First-principles data

## Cd₅S₃Te₂ in I4̄m2, uniaxial ε_[001] = -2.25%, ε⊥ = 0
Stillinger-Weber (force field) results
remark: without LO-TO splitting
maximum zone-center phonon frequency (no LO-TO splitting): 382 1/cm

## Cs₃RbAs₄H₄ in P1
PBEsol results
remark: without LO-TO splitting
maximum zone-center phonon frequency (no LO-TO splitting): 1943 1/cm

## Mo4W5 in P-3m1, on the lattice of Ta4W5
HSE06 results
remark: without LO-TO splitting
maximum zone-center phonon frequency (no LO-TO splitting): 235 1/cm

## LaRu₂Si₂N in I4/mmm
HSE06 results
remark: without LO-TO splitting
maximum zone-center phonon frequency (no LO-TO splitting): 982 1/cm

## Zr₂NbRh in P4/mmm
MACE-MPA-0 (machine-learned potential) results
remark: without LO-TO splitting
maximum zone-center phonon frequency (no LO-TO splitting): 191 1/cm

## AgZn2BO4 in I-42m
PBEsol results
remark: without LO-TO splitting
maximum zone-center phonon frequency (no LO-TO splitting): 871 1/cm

## GaAl₅As₆ in C222
PBEsol results
remark: without LO-TO splitting
maximum zone-center phonon frequency (no LO-TO splitting): 383 1/cm

## Zn₂Si in Fm3̄m
WC results
remark: without LO-TO splitting
maximum zone-center phonon frequency (no LO-TO splitting): 267 1/cm

## Hf₂CSb in P6₃/mmc
r²SCAN results
remark: without LO-TO splitting
maximum zone-center phonon frequency (no LO-TO splitting): 558 1/cm

## In₂Te₅ in I4/m, -4.5% isotropic strain within the (001) plane
r²SCAN results
remark: without LO-TO splitting
maximum zone-center phonon frequency (no LO-TO splitting): 194 1/cm

## GeO2 in Pna21, +1% uniaxial strain along [100]
PBEsol results
remark: without LO-TO splitting
maximum zone-center phonon frequency (no LO-TO splitting): 909 1/cm
measured: unstrained GeO2 (rutile, P42/mnm): highest zone-centre phonon = 870 cm⁻¹ (B2g Raman)

## Nb₂TiSiC₄ in P3m1
HSE06 results
remark: without LO-TO splitting
maximum zone-center phonon frequency (no LO-TO splitting): 734 1/cm

## anti-NiAs-type NbN, uniaxial [0001] strain of +1.6%
PBEsol results
remark: without LO-TO splitting
maximum zone-center phonon frequency (no LO-TO splitting): 645 1/cm

## Cu₂CdSiO₄ in C2/m
PBE0 results
remark: without LO-TO splitting
maximum zone-center phonon frequency (no LO-TO splitting): 782 1/cm

## Hf₂ZrRh in P4/mmm, uniaxial ε_[110] = +1.6%, ε⊥ = 0
HSE06 results
remark: without LO-TO splitting
maximum zone-center phonon frequency (no LO-TO splitting): 181 1/cm

## Pd₃Ga₂ in I4/mmm
HSE06 results
remark: without LO-TO splitting
maximum zone-center phonon frequency (no LO-TO splitting): 196 1/cm